| Crystal | Symmetry | Case | Theory | Result |
|---|---|---|---|---|
| Cu<sub>3</sub>Se<sub>2</sub>Tl | C2/m, No. 12 | (110) surface plane, 11.1 Å slab | optPBE-vdW | electron affinity 3.4 eV |
| LuHOSe | P21/m | (010) surface, 5.8 Å film | AM05 | calculated smallest direct gap 2.596 eV |